Computed values

cubic Laves phase CaPd<sub>2</sub> by revTPSS -> density of states within about 0.2 eV of the Fermi energy 0.577 states/eV per atom
NbN [P63/mmc], on the lattice of ZrN by MS2 (remark: doubtful) -> mean carrier speed at the Fermi energy 4.637 10⁵ m/s